r2SCAN+rVV10 gives Os(0001) deposited on rock salt-type KBr(110) an interfacial spacing d of 2.77 Å.

r2SCAN+rVV10 gives La(111) deposited on fluorite-type CaF2(111) an interfacial spacing d of 2.53 Å.

r2SCAN+rVV10 predicts that Cu(001) deposited on ZrO2(001) (tetragonal zirconia type) has an interfacial spacing d of 1.79 Å.

r2SCAN+rVV10 predicts that Bi(0001) on LaScO3(001) (orthorhombic perovskite structure) has an interfacial spacing d of 2.68 Å.

r2SCAN+rVV10 predicts that Ir(001) on CuAlO2(01−12) (delafossite structure) has an interfacial spacing d of 1.77 Å.

r2SCAN+rVV10 predicts that Au(111) deposited on scheelite-type SrMoO4(112) has an interfacial spacing d of 1.93 Å.

r2SCAN+rVV10 predicts that Pd(111) on TiO2(001) (anatase structure) has an interfacial spacing d of 1.97 Å.

r2SCAN+rVV10 predicts that Ag(111) on YOF(0001) (rhombohedral oxyfluoride structure) has an interfacial spacing d of 2.70 Å.